First-principles data

Crystal; Space group; Theory; Result
La₄IrGe₂; No. 12; r²SCAN; "resistivity times mean free path along worst axis 27.3 ×10⁻¹⁶ Ω m²; spin polarisation of current 2 %"
Na4Zn2GeSi; Amm2; r²SCAN; "absorption of a small sphere in water (400 to 700 nm) 11 μm²/μm³; absorption of a small sphere in water (700 to 1350 nm) 1.5 μm²/μm³"
C16H14O4S2; P-1; r2SCAN+rVV10; "electron density of states mass 9.5 m_e; effective density of conduction states at 300 K 7.3e+20 per cm³; distance to the next conduction band 0.10 eV; hole mass 6.5 m_e; hole density of states mass 4.4 m_e; effective density of valence states at 300 K 2.3e+20 per cm³"
Rh5AuAl4; P4/mmm; r²SCAN; "nearest neighbours (Rh–Al) 2.49 Å; nearest neighbours (Rh–Au) 2.84 Å"